Formula; Space group; Case; Functional; Result
Cs5SiBiAs2; Pnma; -; r2SCAN; highest principal lattice thermal conductivity (LTC) at 300 K from an r2SCAN phonon BTE calculation 0.28 W/m·K
Ag2PS3; P21/c; -; r2SCAN; magnetic moment per atom 0.00 Bohr magnetons per atom
MgMn2F6; R3; -; r2SCAN+U; "largest atomic magnetic moment 4.27 μB; saturation magnetization 0.00 T; energy by which FM order is favored over the best competing order -16 meV per magnetic atom"
Nb13Ge3; Fm-3; (312) face; r2SCAN; workfunction 3.90 eV
Hf2TiB6; P6/mmm; spin-orbit: if heavy; Ziman's formula (on r2SCAN's electron-phonon coupling, with PBEsol's spin-orbit correction); r2SCAN phonon-limited temperature coefficient of resistivity α at 300 K with any correction for spin-orbit coupling 0.522 % per K
TaO2Br; Cmcm; -; r2SCAN; atomic volume 19.7 Å^3/atom
InSnS2; P4/mmm; -; r2SCAN+rVV10; E_f -0.48 eV per atom
AlTiN2; P4/nmm; neutral N vacancy; r2SCAN+rVV10 with the RPA's correction; formation energy of a neutral vacancy of the highest-electronegativity element, including the random phase approximation correction 3.34 eV